{"formula": "3R-NbSe2", "xc": "r2SCAN+DMFT on the frontier bands at 600 K", "instantaneous local moment along one axis by DMFT on the frontier bands [μB]": 0.96}
{"formula": "MoCaO3", "sg": "Pbcm", "case": "bands: r2scan, kelvin: 600", "xc": "r2SCAN+DMFT on the frontier bands at 600 K", "instantaneous local moment along one axis by DMFT on the frontier bands [μB]": 1.58}